Calculated properties

At the HSE06 level, an iron substitutional on nickel (site 1 of 2) in CoPt₃Ni₂Si₆ (P4mm, #99) (sublattice concentration 1/8) shows an electronic density of states near the Fermi level (within about 0.4 eV) of 0.155 states/eV per atom.
According to r2SCAN+D4, Bi substituting for S (site 2 of 2) in La2S3 (C2/m) (16.7% Bi) has a net spin magnetization integrated over the cell of 1 μ_B and a maximum site-projected spin moment of 0.362 μ_B.
At the r2SCAN+D3(BJ) level, the (110) surface of Rb2NaRuF6 (Fm-3m) (12.0 Å film) shows an E_vac − E_VBM of 4.35 eV.
At the r2SCAN level, Ag₅Cu (Amm2, #38) shows a V/N of 16.4 Å³ per atom.
According to HSE06, Ga₃Al₃N₄As₂ (P3m1, #156) has an electronic density of states near the Fermi level (within about 0.4 eV) of 0.072 states/eV per atom.
According to r2SCAN, neutral antisite tungsten on the chromium sublattice in WCr₂BiO₈ (Cmmm, #65) (vs. pure elements, 24 atoms/cell) (remark: doubtful: it includes the strain energy of another functional's geometry) has a formation enthalpy of -0.24 eV.
According to r2SCAN+SOC, neutral antisite magnesium on the bismuth sublattice in Mg₂Pd₄AuBi (R3̄m, #166) (32-site supercell) has an electronic density of states near the Fermi level (within about 0.4 eV) of 0.389 states/eV per atom.
According to HSEsol, a chlorine substitutional on selenium (next to 3 Nb) in NbMo₃S₄Se₄ (P6̄m2, #187) (sublattice concentration 1/16) has an electronic density of states near the Fermi level (within about 0.4 eV) of 0.123 states/eV per atom.
At the r2SCAN0 level, BaAgSeF (P4/nmm, #129) shows a calculated widest band gap in the vicinity of the Fermi level of 3.256 eV and a calculated energy of the lowest unoccupied state relative to the highest occupied state of 3.256 eV.
According to HSE12, the (101) surface of Ta5W4Pt (P4/mmm) (12.7 Å film) (remark: doubtful: it includes the strain energy of another functional's geometry) has an E_surf of 3.50 J/m^2.
According to PBEsol, Cr₂Ga₂Se₃S₃ (Cm, #8) has a magnetization M of 0.60 μB per atom.
At the DD-RSH-CAM level, a sulfur substitutional on bromine in BaH₅O₃Br (P4/nmm, #129) (sublattice concentration 1/4) (remark: doubtful) shows a calculated widest band gap in the vicinity of the Fermi level of 3.788 eV.
At the WC level, a neutral aluminum vacancy (10-fold site) in SrNi₂Al₉ (P6/mmm, #191) (vs. pure elements, 24 atoms/cell) (remark: doubtful: it includes the strain energy of another functional's geometry) shows a formation enthalpy of 1.07 eV.
At the r2SCAN level, a hafnium substitutional on scandium in ScBiRu₂O₆ (R3, #146) (sublattice concentration 1/4) (remark: doubtful: the average over energy may be far from the value at the Fermi level itself, and can even change the other way) shows an electronic density of states near the Fermi level (within about 0.4 eV) of 0.569 states/eV per atom.
At the PBEsol level, Sc₃Zr (Pmmn, #59) shows a Debye temperature (elastic) of 350.9 K.
According to r2SCAN, the (112̄0) facet of La₂ZnVO₆ (R3̄, #148) (5.6 Å thick layer) has a magnetization M of 0.10 μB per atom.